Crystal & Symmetry & System & Theory & Result \\
\hline
HfSeTe & Cm & neutral Hf vacancy (next to 4 Se and 2 Te), 27-atom cell & rVV10 & average outward relaxation of the first-neighbor shell around the defect 0.059 Å; largest displacement of a host atom 0.266 Å \\
In$_6$Al$_2$N$_5$P$_3$ & Cm & neutral $\mathrm{V_{P}}$ center (site 2 of 3), 32-atom supercell, referenced to the pure elements & MACE-MPA-0 (machine-learned potential) & formation energy E$_f$ 1.18 eV \\
FeCo$_3$Ga$_2$ & P4/mmm & - & HSE06 & net magnetic moment μ 1.12 μ_B/atom \\
Zr$_3$TaN$_2$ & Cmcm & - & HSE06 & calculated bandgap energy 0.00 eV \\